Computed values

the reaction Ru(C2H5)Cp(CO)2* + H* → RuCp(CO)2* + C2H6* on Ru(0001) precovered with 7.5 H per nm² (slab area 1.59 × 10⁻¹⁴ cm² per cell) was studied in r²SCAN+rVV10//rev-vdW-DF2 (remark: the same calculation in rev-vdW-DF2 missed its lab check on clean surfaces' barriers; the path may rise further; only an estimate, as no saddle converged), where its Ea relative to separately adsorbed reactants equals 1.22 eV.
Within RPBE//rev-vdW-DF2, the reaction Al(CH3)2* + MoO2Br2* → Al(CH3)2Br* + MoO2Br* on Mo(110) (remark: only an estimate, as no saddle converged; a reactant or product has no intact minimum) is found to have an Ea relative to separately adsorbed reactants of 0.44 eV.